First-principles data

When the (110) facet of TiTaNbIr intermetallic [F-43m, No. 216] (13.4 Å film) is calculated with r2SCAN, the surface energy is 2.51 J/m2. We ran PBEsol on the (110) facet of ScBiSe (scandium bismuth selenide) [P4/nmm, No. 129] (5.4 Å film) and found that its surface energy is 0.48 J/m2. We ran HSE06 on the (10-10) surface of Sc2Co3Ga [P63/mmc] (8.6 Å film) (remark: doubtful: it includes the strain energy of another functional's geometry) and found that its surface energy is 1.71 J/m2. When the (100) facet of ScRuCoP2 (scandium ruthenium cobalt phosphide) [I-4m2, No. 119] (3.8 Å film) is calculated with r2SCAN+rVV10, the surface energy is 2.07 J/m2. We ran HSE06 on the (11-20) facet of KCaBr3 (potassium calcium bromide) [R-3, No. 148] (7.6 Å film) and found that its surface energy is 0.18 J/m2. We ran PBEsol on the (10-10) surface of LiGaPb2O6 [P-31m] (18.7 Å film) and found that its surface energy is 1.21 J/m2. When the (110) facet of B2 AgCd (11.7 Å film) is calculated with r2SCAN, the surface energy is 0.82 J/m2. When the (010) facet of Ag2AsS3 [Imm2, No. 44] (11.4 Å film) is calculated with r2SCAN+D3(BJ)-ATM (remark: doubtful: it includes the strain energy of another functional's geometry), the surface energy is 0.35 J/m2. We ran HSE06 on the (001) facet of Mn4Al3 intermetallic [I4/mmm, No. 139] (10.4 Å film) (remark: doubtful: it includes the strain energy of another functional's geometry) and found that its surface energy is 1.29 J/m2. When the (100) surface of CoPdNi [C2/m] (5.3 Å film) is calculated with EAM (force field), the surface energy is 1.66 J/m2. We ran r2SCAN on the (110) facet of MgZrNi2 intermetallic [Fm-3m, No. 225] (4.4 Å film) and found that its surface energy is 1.56 J/m2. We ran LDA (VWN) on the (100) surface of ZrNbNO3 [P21] (5.0 Å film) (remark: doubtful: it includes the strain energy of another functional's geometry) and found that its surface energy is 1.37 J/m2. When the (100) facet of BaMgS2 (barium magnesium sulfide) [Pnma, No. 62] (10.7 Å film) is calculated with PBEsol, the surface energy is 0.61 J/m2. When the (001) surface of LaNiAu2 [Cmcm] (15.0 Å film) is calculated with r2SCAN+rVV10, the surface energy is 1.51 J/m2. When the (100) facet of YTaGe (yttrium tantalum germanide) [P4/nmm, No. 129] (10.0 Å film) is calculated with PBEsol, the surface energy is 1.98 J/m2. We ran PET-OMAD-S (machine-learned potential) on the (001) facet of Tl2CdGeSe4 [I-42m, No. 121] (6.7 Å film) and found that its surface energy is 0.68 J/m2. We ran MACE-MPA-0 (machine-learned potential) on the (100) facet of HgZn2S3 (mercury zinc sulfide) [Imm2, No. 44] (7.8 Å film) and found that its surface energy is 0.29 J/m2. We ran HSE06 on the (100) facet of LiCl2 (lithium chloride) [P-1, No. 2] (14.0 Å film) (remark: doubtful: it includes the strain energy of another functional's geometry) and found that its surface energy is 0.10 J/m2. We ran r2SCAN on the (101) surface of NbW4Mo5 [P4/mmm] (9.3 Å film) and found that its surface energy is 3.72 J/m2. When the (100) facet of CoPd2 intermetallic [C2/m, No. 12] (9.7 Å film) is calculated with HSE06 (remark: doubtful: it includes the strain energy of another functional's geometry), the surface energy is 1.57 J/m2. We ran PET-OMat-S (machine-learned potential) on the (100) surface of La3Fe2N3P2 [I4/mmm] (7.5 Å film) and found that its surface energy is 1.49 J/m2. We ran TM on the (100) facet of SrSeO3 [Pnma, No. 62] (18.7 Å film) (remark: doubtful: it includes the strain energy of another functional's geometry) and found that its surface energy is 0.40 J/m2. We ran WC on the (101) facet of Cs2TeCl4Br2 [I4/mmm, No. 139] (12.2 Å film) (remark: doubtful: it includes the strain energy of another functional's geometry) and found that its surface energy is 0.04 J/m2. We ran WC on the (10-11) facet of NbCu2 intermetallic [P6/mmm, No. 191] (10.5 Å film) (remark: doubtful: it includes the strain energy of another functional's geometry) and found that its surface energy is 2.48 J/m2.